First-principles data

compound; space group; method; remark; result
lanthanum scandium gallium nitride LaSc3GaN5; R3m, #160; PET-OMat-S (machine-learned potential); -; "modulus of rigidity (Hill average) 47.01 GPa; Hill-averaged Young's modulus 129.1 GPa; elastic tensor component C11 281.6 GPa; elastic tensor component C12 128.0 GPa; elastic tensor component C13 86.24 GPa; elastic tensor component C33 357.4 GPa"
CdPbSTe; Pmm2, #25; DFT-PBEsol; -; "modulus of rigidity (Hill average) 18.70 GPa; Hill-averaged Young's modulus 47.52 GPa; Poisson's ratio from the Hill-averaged bulk and shear moduli 0.270; aggregate compressional wave velocity VP 2.939 km s⁻¹; vt (polycrystal) 1.649 km s⁻¹; elastic-constant Debye temperature TD 178.0 K"
sodium manganese tin sulfide Na2MnSnS4; I-4, #82; DFT-r2SCAN; -; "modulus of rigidity (Hill average) 8.75 GPa; Hill-averaged Young's modulus 23.88 GPa; highest zone-center phonon frequency of the computed cell 359.1 cm⁻¹; maximum local spin moment 4.328 μB; Poisson's ratio from the Hill-averaged bulk and shear moduli 0.364; aggregate compressional wave velocity VP 3.799 km s⁻¹"
Zr3GeO8; P-43m, #215; DFT-PBEsol; -; "modulus of rigidity (Hill average) 96.50 GPa; Hill-averaged Young's modulus 254.4 GPa; elastic tensor component C11 393.9 GPa; elastic tensor component C12 152.9 GPa; elastic tensor component C44 83.14 GPa"
lead silver selenide PbAg2Se2; P-3m1, #164; vdW-DF2; -; "modulus of rigidity (Hill average) 12.63 GPa; Hill-averaged Young's modulus 34.39 GPa; elastic tensor component C11 57.77 GPa; elastic tensor component C12 31.47 GPa; elastic tensor component C13 32.75 GPa"
Cu2ZnSiSTe3; Cm, #8; PET-MAD-S 1.6 (machine-learned potential); -; "modulus of rigidity (Hill average) 27.80 GPa; Hill-averaged Young's modulus 72.21 GPa; Poisson's ratio from the Hill-averaged bulk and shear moduli 0.299; aggregate compressional wave velocity VP 4.217 km s⁻¹; vt (polycrystal) 2.259 km s⁻¹; elastic-constant Debye temperature TD 259.6 K"
Ba2TiS2Te2; I4/mmm; SevenNet-l3i5 (machine-learned potential); -; "modulus of rigidity (Hill average) 13.22 GPa; Hill-averaged Young's modulus 34.73 GPa; elastic tensor component C11 81.32 GPa; elastic tensor component C12 36.34 GPa; elastic tensor component C13 12.52 GPa; elastic tensor component C33 32.81 GPa"
CsRb4I2Cl3; Immm, #71; DFT-PBEsol; -; "modulus of rigidity (Hill average) 6.02 GPa; Hill-averaged Young's modulus 15.56 GPa; highest zone-center phonon frequency of the computed cell 134.1 cm⁻¹; ΔE_mix vs. Immm CsRb4I5 and Immm CsRb4Cl5 28.16 meV atom⁻¹; Poisson's ratio from the Hill-averaged bulk and shear moduli 0.293; aggregate compressional wave velocity VP 2.484 km s⁻¹"
InAl3AsPSb2; Cm, #8; PET-MAD-S 1.6 (machine-learned potential); -; "modulus of rigidity (Hill average) 30.01 GPa; Hill-averaged Young's modulus 76.91 GPa; highest zone-center phonon frequency of the computed cell 370.3 cm⁻¹; ΔE_mix vs. Cm InAl3As2Sb2 and Cm InAl3P2Sb2 6.316 meV atom⁻¹; Poisson's ratio from the Hill-averaged bulk and shear moduli 0.281; Vickers hardness (empirical model) 4.532 GPa"
Au2HgSiTe4; I-42m, #121; DFT-PBEsol; -; "modulus of rigidity (Hill average) 15.67 GPa; Hill-averaged Young's modulus 42.92 GPa; elastic tensor component C11 69.13 GPa; elastic tensor component C12 47.45 GPa; elastic tensor component C13 49.43 GPa; elastic tensor component C33 62.76 GPa"
Ba2SrSb2; P-3m1; PET-MAD-S 1.6 (machine-learned potential); -; "modulus of rigidity (Hill average) 15.97 GPa; Hill-averaged Young's modulus 40.52 GPa; elastic tensor component C11 55.08 GPa; elastic tensor component C12 24.35 GPa; elastic tensor component C13 16.32 GPa; elastic tensor component C33 42.90 GPa"
YCd2PO6; R-3, #148; SevenNet-0 (machine-learned potential); -; "modulus of rigidity (Hill average) 69.41 GPa; Hill-averaged Young's modulus 182.3 GPa; Poisson's ratio from the Hill-averaged bulk and shear moduli 0.313; aggregate compressional wave velocity VP 6.350 km s⁻¹; vt (polycrystal) 3.312 km s⁻¹; elastic-constant Debye temperature TD 487.9 K"
barium zinc hydride Ba2ZnH6; P-3m1, #164; SevenNet-0 (machine-learned potential); -; "modulus of rigidity (Hill average) 17.77 GPa; Hill-averaged Young's modulus 46.23 GPa; elastic tensor component C11 87.57 GPa; elastic tensor component C12 33.89 GPa; elastic tensor component C13 21.48 GPa; elastic tensor component C33 44.28 GPa"
Si4GeSn3; Pmm2, #25; GFN1-xTB (tight binding); -; "modulus of rigidity (Hill average) 25.05 GPa; Hill-averaged Young's modulus 67.29 GPa; Poisson's ratio from the Hill-averaged bulk and shear moduli 0.343; Vickers hardness (empirical model) 3.782 GPa; aggregate compressional wave velocity VP 4.896 km s⁻¹; vt (polycrystal) 2.392 km s⁻¹"
cesium zinc chloride Cs2ZnCl4; I4/mmm, #139; PET-OMat-S (machine-learned potential); -; "modulus of rigidity (Hill average) 6.59 GPa; Hill-averaged Young's modulus 17.10 GPa; elastic tensor component C11 23.85 GPa; elastic tensor component C12 6.40 GPa; elastic tensor component C13 9.93 GPa; elastic tensor component C33 28.06 GPa"
Ti4AuC2S; P-6m2, #187; MACE-MPA-0 (machine-learned potential); -; "modulus of rigidity (Hill average) 65.94 GPa; Hill-averaged Young's modulus 170.9 GPa; elastic tensor component C11 275.6 GPa; elastic tensor component C12 86.22 GPa; elastic tensor component C13 89.20 GPa; elastic tensor component C33 190.6 GPa"
strontium niobium oxide SrNb2O6; C2/m, #12; DFT-HSE06; -; "modulus of rigidity (Hill average) 48.81 GPa; Hill-averaged Young's modulus 125.4 GPa; highest zone-center phonon frequency of the computed cell 882.4 cm⁻¹; Poisson's ratio from the Hill-averaged bulk and shear moduli 0.284; aggregate compressional wave velocity VP 5.907 km s⁻¹; vt (polycrystal) 3.243 km s⁻¹"
Ba2AuP; R3m; optB88-vdW; -; "modulus of rigidity (Hill average) 14.72 GPa; Hill-averaged Young's modulus 38.60 GPa; elastic tensor component C11 49.90 GPa; elastic tensor component C12 27.53 GPa; elastic tensor component C13 23.91 GPa"
Hg4SSe2Te; P-4m2, #115; DFT-PBEsol; -; "modulus of rigidity (Hill average) 14.13 GPa; Hill-averaged Young's modulus 38.79 GPa; elastic tensor component C11 76.38 GPa; elastic tensor component C12 31.83 GPa; elastic tensor component C13 45.13 GPa; elastic tensor component C33 59.19 GPa"
V2Pd5Pt intermetallic; I4/mmm, #139; SevenNet-l3i5 (machine-learned potential); not the ground state; "modulus of rigidity (Hill average) 71.05 GPa; Hill-averaged Young's modulus 189.4 GPa; elastic tensor component C11 298.8 GPa; elastic tensor component C12 104.5 GPa; elastic tensor component C13 158.6 GPa; elastic tensor component C33 257.9 GPa"
Ca2CuNiIn4 intermetallic; Amm2, #38; MACE-MPA-0 (machine-learned potential); -; "modulus of rigidity (Hill average) 28.05 GPa; Hill-averaged Young's modulus 70.69 GPa; Poisson's ratio from the Hill-averaged bulk and shear moduli 0.260; aggregate compressional wave velocity VP 3.743 km s⁻¹; vt (polycrystal) 2.131 km s⁻¹; elastic-constant Debye temperature TD 250.8 K"
HfSi2C3; Pmm2, #25; DFT-PBEsol; -; "modulus of rigidity (Hill average) 69.34 GPa; Hill-averaged Young's modulus 185.3 GPa; Poisson's ratio from the Hill-averaged bulk and shear moduli 0.336; aggregate compressional wave velocity VP 6.711 km s⁻¹; vt (polycrystal) 3.336 km s⁻¹"
Cu2MnGeS2Te2; Fmm2, #42; SevenNet-l3i5 (machine-learned potential); -; "modulus of rigidity (Hill average) 15.95 GPa; Hill-averaged Young's modulus 44.15 GPa; Poisson's ratio from the Hill-averaged bulk and shear moduli 0.384; aggregate compressional wave velocity VP 4.072 km s⁻¹; vt (polycrystal) 1.769 km s⁻¹; elastic-constant Debye temperature TD 208.1 K"
La2TlO4F; C2/m, #12; DFT-r2SCAN; -; "modulus of rigidity (Hill average) 48.74 GPa; Hill-averaged Young's modulus 128.8 GPa; Poisson's ratio from the Hill-averaged bulk and shear moduli 0.322; aggregate compressional wave velocity VP 4.838 km s⁻¹; vt (polycrystal) 2.480 km s⁻¹"